First-principles data

Within mBEEF, tetragonal Ag2Pd4La [I4/mmm] is found to have a density of states within about 0.2 eV of the Fermi level of 0.400 states/eV per atom. tetragonal CuAuBa2 [P4/mmm] was studied in MS1, where its density of states within about 0.2 eV of the Fermi level equals 0.875 states/eV per atom. Within LDA, tetragonal IrTi2B2 [P4/mbm] is found to have a density of states within about 0.2 eV of the Fermi level of 0.450 states/eV per atom. Within rMS-RPBEl, tetragonal Fe2WZr [P4/mmm] is found to have a density of states within about 0.2 eV of the Fermi level of 0.681 states/eV per atom, a mean Fermi velocity of 3.517 10⁵ m/s, a spin polarisation near the Fermi level of 53.99 % and a largest spin moment on one atom of 1.392 μB. orthorhombic Ni2ZnCa2 [Immm] (-0.8% (100) biaxial strain) was studied in r2SCAN, where its density of states within about 0.2 eV of the Fermi level equals 0.495 states/eV per atom, its energy relative to the unstrained cell equals 0.666 meV/atom and its mean in-plane stress, positive in tension equals -0.754 GPa. trigonal PbIrRuO6 [P312] (external pressure of 8 GPa) was studied in optB88-vdW, where its density of states within about 0.2 eV of the Fermi level equals 0.620 states/eV per atom, its spin polarisation near the Fermi level equals 21.72 % and its largest spin moment on one atom equals 0.508 μB. Within OFR2, rhombohedral NiIrSi4 [R-3m] is found to have a density of states within about 0.2 eV of the Fermi level of 0.207 states/eV per atom. Within GAM, trigonal AlAg2Lu3 [P-3m1] is found to have a density of states within about 0.2 eV of the Fermi level of 0.729 states/eV per atom. orthorhombic FeZr2 [Cmcm] was studied in OFR2, where its density of states within about 0.2 eV of the Fermi level equals 0.834 states/eV per atom, its spin polarisation near the Fermi level equals 16.55 % and its largest spin moment on one atom equals 0.841 μB. Within PBEsol, trigonal Ga2SrH2 [P-3m1] is found to have a density of states within about 0.2 eV of the Fermi level of 0.048 states/eV per atom, a Drude plasma energy (mean over directions) of 1.706 eV, a Drude plasma energy (in the basal plane) of 1.777 eV, a resistivity times mean free path, ρλ (mean over directions) of 104.4 10⁻¹⁶ Ω m² and a resistivity times mean free path, ρλ (in the basal plane) of 100.1 10⁻¹⁶ Ω m². Within HSE06, Sc2SiTe [R-3m] is found to have a density of states within about 0.2 eV of the Fermi level of 0.117 states/eV per atom, a shear modulus (Hill average) of 45.29 GPa, a Young's modulus (Hill average) of 112.4 GPa, an elastic constant C11 of 129.4 GPa, an elastic constant C12 of 39.83 GPa and an elastic constant C13 of 47.66 GPa. cubic PdPtHfY [F-43m] was studied in HSE06, where its density of states within about 0.2 eV of the Fermi level equals 0.615 states/eV per atom, its mean Fermi velocity equals 5.743 10⁵ m/s, its elastic constant C11 equals 192.2 GPa, its elastic constant C12 equals 106.6 GPa and its elastic constant C44 equals -240.2 GPa. Within WC, cubic MoV2Ti [Fm-3m] is found to have a density of states within about 0.2 eV of the Fermi level of 1.763 states/eV per atom and a mean Fermi velocity of 3.611 10⁵ m/s. Within PBEsol, ZrGe [Cmcm] (-3% biaxial strain in the (001) plane) is found to have a density of states within about 0.2 eV of the Fermi level of 0.318 states/eV per atom, a mean Fermi velocity of 4.413 10⁵ m/s, an energy relative to the unstrained cell of 25.54 meV/atom and a mean in-plane stress, positive in tension of -7.671 GPa. Within OFR2, CuS [F-43m] is found to have a density of states within about 0.2 eV of the Fermi level of 0.817 states/eV per atom and a mean Fermi velocity of 4.920 10⁵ m/s. orthorhombic Nb2Ta2CN [Imm2] (at the lattice parameters of Ta2Mo2CN) was studied in BEEF-vdW, where its density of states within about 0.2 eV of the Fermi level equals 0.741 states/eV per atom. Mg5Li [P-62m] (on the lattice of Mg5Zn) was studied in HSE06, where its density of states within about 0.2 eV of the Fermi level equals 0.290 states/eV per atom. Within LDA, orthorhombic ordered Sn0.25Si0.75 [Pmma] (uniaxial [001] strain of -2%) is found to have a density of states within about 0.2 eV of the Fermi level of 0.108 states/eV per atom. Within r2SCAN, rhombohedral InV2N [R-3m] is found to have a density of states within about 0.2 eV of the Fermi level of 0.889 states/eV per atom, a mean Fermi velocity of 3.203 10⁵ m/s, a Drude plasma energy (mean over directions) of 4.846 eV, a Drude plasma energy (in the basal plane) of 4.799 eV, a Drude plasma energy (along c) of 4.940 eV and a resistivity times mean free path, ρλ (mean over directions) of 8.210 10⁻¹⁶ Ω m². Within LDA, trigonal Ag3ZrY2 [P-3m1] (at the lattice parameters of Y2ZrRh3) is found to have a density of states within about 0.2 eV of the Fermi level of 1.036 states/eV per atom. Within PBEsol, trigonal Ti2N2Se [P-3m1] (at the lattice parameters of Hf2N2Se) is found to have a density of states within about 0.2 eV of the Fermi level of 0.251 states/eV per atom. Ni5Au [P4/mmm] was studied in HSE06, where its density of states within about 0.2 eV of the Fermi level equals 0.369 states/eV per atom, its spin polarisation near the Fermi level equals -41.91 % and its largest spin moment on one atom equals 1.130 μB. trigonal NbTaN [P-3m1] was studied in LAK, where its density of states within about 0.2 eV of the Fermi level equals 0.478 states/eV per atom. orthorhombic Mo5Ta [Cmmm] was studied in r2SCAN+SOC, where its density of states within about 0.2 eV of the Fermi level equals 0.474 states/eV per atom. Within LDA, hexagonal RhNiY [P-6m2] (at the lattice parameters of YNiCu) is found to have a density of states within about 0.2 eV of the Fermi level of 0.237 states/eV per atom, a mean Fermi velocity of 2.621 10⁵ m/s and a largest spin moment on one atom of 0.000 μB. trigonal In3Fe2 [P-3m1] was studied in optB88-vdW, where its density of states within about 0.2 eV of the Fermi level equals 0.524 states/eV per atom, its spin polarisation near the Fermi level equals -43.07 % and its largest spin moment on one atom equals 2.262 μB. tetragonal CuSr2 [I4/mcm] (at the lattice parameters of Sr2Au) was studied in OFR2, where its density of states within about 0.2 eV of the Fermi level equals 0.840 states/eV per atom. trigonal Ag2Cu3Ni [P-3m1] (uniaxial [0001] strain of +2%) was studied in LDA, where its density of states within about 0.2 eV of the Fermi level equals 0.444 states/eV per atom, its energy relative to the unstrained cell equals 3.062 meV/atom and its uniaxial stress, positive in tension equals 3.614 GPa. Within HSE12s, delta′-Ti2N [I41/amd] is found to have a density of states within about 0.2 eV of the Fermi level of 0.287 states/eV per atom. Within HSE12, trigonal NbTiCN [P-3m1] (at the lattice parameters of TiMoCN) is found to have a density of states within about 0.2 eV of the Fermi level of 0.214 states/eV per atom. Within LDA, tetragonal CoSn2 (cobalt distannide) [I4/mcm] (+3% strain along [110], no Poisson relaxation) is found to have a density of states within about 0.2 eV of the Fermi level of 0.531 states/eV per atom, an energy relative to the unstrained cell of 10.21 meV/atom and a uniaxial stress, positive in tension of 5.998 GPa. orthorhombic Ni2Sc2Si [Immm] (-2.25% (001) biaxial strain, out-of-plane dimension fixed) was studied in LDA, where its density of states within about 0.2 eV of the Fermi level equals 0.792 states/eV per atom, its energy relative to the unstrained cell equals 18.49 meV/atom and its mean in-plane stress, positive in tension equals -9.305 GPa.